Crystal & Space group & Case & Method & Remark & Specific surface energy [J/m^2] \\
\hline
HfZrN2 & P-6m2 & (11-20) surface, 9.4 Å film & optB88-vdW & doubtful: it includes the strain energy of another functional's geometry & 2.82 \\
ZrNiAl & No. 189 & (10$\bar{1}$0) surface, 6.0 Å thick film & LDA & doubtful: it includes the strain energy of another functional's geometry & 2.56 \\